Crystal & Space group & Theory & Remark & Result \\
\hline
Ti5Pt3 & P63/mcm & r2SCAN & - & maximum magnetic moment on an individual atom 0.24 μB; saturation magnetisation μ_0M_s 0.00 T; Fermi-level spin polarization magnitude 0.00 %; magnetic energy difference ΔE = E$_{other}$ − E$_{FM}$ (lowest-energy other order) -4 meV per magnetic atom \\
MnOs & Pm-3m, No. 221 & r2SCAN & the magnetic order is undecided & maximum magnetic moment on an individual atom 3.27 μB; saturation magnetisation μ_0M_s 1.31 T; Fermi-level spin polarization magnitude 81 % \\